{"compound": "Rh1 Ru1 Zr6", "space_group": "No. 139", "system": "-3.6% biaxial strain in the (001) plane, other dimensions held", "method": "PET-MAD-S 1.6 (machine-learned potential)", "ΔE vs. the undeformed cell [meV/atom]": 41.42, "average in-plane stress (tensile positive) [GPa]": -9.708}
{"compound": "Gd2 In1 O2", "space_group": "No. 139", "method": "HSE06", "highest spin moment of any atom [μB]": 6.881}
{"compound": "Ag1 In5", "space_group": "No. 65", "method": "SCAN+rVV10", "remark": "doubtful: it includes the strain energy of another functional's geometry", "E_form [eV per atom]": 0.04}
{"compound": "Au7 Ni2 Sb1 Sn2", "space_group": "No. 164", "system": "at 12 GPa", "method": "r²SCAN", "DOS within ~0.4 eV of E_F [states/eV per atom]": 0.351}
{"compound": "At1 Lu3 O4", "space_group": "No. 123", "method": "HSE06", "computed minimum direct energy gap [eV]": 2.758, "median of the optical transition energies [eV]": 8.342}
{"compound": "Cr2 N5 Ti1 W2", "space_group": "No. 187", "system": "P-6m2 order with 0% unlike pairs", "method": "r²SCAN", "DOS within ~0.4 eV of E_F [states/eV per atom]": 0.704}
{"compound": "Co1 Ni12 Sn3", "space_group": "No. 123", "method": "MACE-MPA-0 (machine-learned potential)", "mean atomic volume [Å³/atom]": 12.4}
{"compound": "Ba1 Ca1 H1 Sb1", "space_group": "No. 186", "method": "optB88-vdW", "CBM effective mass [m₀]": 1.05}
{"compound": "SrMg2Au2In2", "space_group": "R-3m", "method": "rSCAN", "computed band gap [eV]": 0.00}
{"compound": "Ge2 Ir1 Ta2", "space_group": "No. 12", "method": "v2-sregTM", "DOS within ~0.2 eV of E_F [states/eV per atom]": 0.414}
{"compound": "TiPt2CoGe2", "space_group": "P-6m2", "system": "at 6 GPa", "method": "HSE06", "DOS within ~0.2 eV of E_F [states/eV per atom]": 0.352, "spin polarization near the Fermi level [%]": 7.22, "highest spin moment of any atom [μB]": 1.900}
{"compound": "C3 Pb5 Si4", "space_group": "No. 6", "system": "at 1 GPa", "method": "HSE06", "computed band gap [eV]": 0.00}